Simulation summary

According to ωB97M-V/SMD//B3LYP-D4, Si–O bond cleavage in SiF<sub>3</sub>-OSiH<sub>3</sub> (a cluster model of SiO<sub>2</sub>) by HF<sub>2</sub>⁻ in aqueous solution (explicit solvation by 6 further H2O, 1 mol dm⁻³ etchant, by an associative mechanism) (remark: this method missed its lab check) has an E<sub>el</sub>(reactant complex) − E<sub>el</sub>(separated reactants) of -23.9 kJ mol⁻¹, an electronic energy of TS1 (Si–F bond formation and H transfer) relative to the separated reactants of -18.6 kJ mol⁻¹, a ΔE<sub>elec</sub> of the first intermediate (adduct) vs. separated reactants of -75.2 kJ mol⁻¹, an electronic energy of the second transition state relative to the separated reactants, Si-F forms and H transfer of -56.7 kJ mol⁻¹, a relative electronic energy of the second intermediate (adduct, separated reactants set to zero) of -104.5 kJ mol⁻¹ and an electronic energy of the third saddle point (H transfer) relative to the separated-reactant limit of -103.2 kJ mol⁻¹.